{"formula": "Y2Si2O7 glass", "case": "reaction Y-O + H2O → Y-OH + H-O of one molecule with one Y-O bond, at one 2.26 Å bond picked for a low product, with the attacked Y bonded to 8 O, and the leaving O to 1 Si and 2 Y at angles of 98° and 141° to the bond, at the transition state", "xc": "r2SCAN+rVV10", "remark": "a learned potential made the glass; other bonds change too; the attacked bond doesn't fully break; a higher saddle may lie on the way", "net Bader charge of the yttrium atom under attack [e]": 2.32, "net Bader charge on the departing O [e]": -1.52, "Bader effective charge of the O atom originating from the molecule [e]": -1.33, "transferred-H Bader charge [e]": 0.63}